First-principles data

Compound & System & Method & Remark & E$_{B}$(Cl 2p3/2) (adsorbate-free surface E$_{vac}$ = 0, calibrated to one experimental line) [eV] \\
\hline
α-cristobalite SiO$_{2}$(101) with 4.9 Q³ silanols/nm² & Cl atom (in ClH3NSi; bonded to Si) of the adsorbed product of the step O-SiHCl2* + NH3 → O-SiHCl(NH2)* + HCl (earlier: SiHCl3 binds at O-H and loses Cl as HCl), coverage 0.61 per nm² & r²SCAN ΔSCF on r²SCAN+rVV10 geometries & its lab check passed, but had no case like this; the product may have lower forms & 206.00 \\
clean monoclinic HfO$_{2}$(001) slab & Cl atom (bonded to Al, and to 2 Hf of the surface; Cl-Al 2.26 Å, Cl-surface Hf 2.63 to 3.06 Å) of intact adsorbed AlCl3, coverage 0.95 per nm² & HSE06 ΔSCF on r²SCAN+rVV10 geometries & its lab check passed, but had no case like this; the surface is metastable, as it has a lower form; at best metastable, as a reacted form is lower & 204.48 \\